r2SCAN meta-GGA run on Pd5Sn7 in #107, -3% uniaxial strain along [100] finished: near-Fermi-level density of states (DOS, window half-width ≈ 0.4 eV) = 0.347 states/eV per atom, total energy per atom referenced to zero strain = 5.808 meV/atom, σ_uniaxial (tensile > 0) = -2.993 GPa
HSE06 hybrid DFT run on RbBa2O6At in #148 finished: theoretical VBM–CBM gap = 3.1 eV
SevenNet-l3i5 (machine-learned potential) run on Ba5SrO2Se4 in C2/m finished: V/N = 32 Å³ per atom
PET-OMat-S (machine-learned potential) run on In5Ga2P5As2 in #160, at 1 GPa finished: V/N = 25 Å³ per atom